At the transition-state theory on HSE06-D3(BJ)//r²SCAN+rVV10 with a CCSD(T) cluster correction level, the reaction Si-H* + SiH4 → Si-SiH3* + H2 (ligand exchange on a hydrogen-ended surface) on Si(100)-(2×1), with one H on each dimer atom (1.18 nm² cell) (remark: not checked against measurements) shows a log10 reaction rate (s⁻¹ per free site, from the gas, 1 Torr, 100 °C) of -32.6, a log10 reaction rate (s⁻¹ per free site, from the gas, 1 Torr, 200 °C) of -25.0, a log10 reaction rate (s⁻¹ per free site, from the gas, 1 Torr, 300 °C) of -20.0, a log10 reaction rate (s⁻¹ per free site, from the gas, 1 Torr, 400 °C) of -16.5, a log10 k for the surface reaction of the adsorbed reactant (k in s⁻¹, 100 °C) of -26.8 and a log10 k for the surface reaction of the adsorbed reactant (k in s⁻¹, 200 °C) of -18.6.